Simulation summary

bare Ru(10-10) substrate, ordered monolayer of the amine C4H11N (R-NH2 → RNH2*, R = butyl), 4.36 molecules per nm², 1 per cell; rev-vdW-DF2 (remark: this kind of calculation missed its lab check; such tilts were far too large); polar angle of the tail axis measured from the substrate normal: 50 °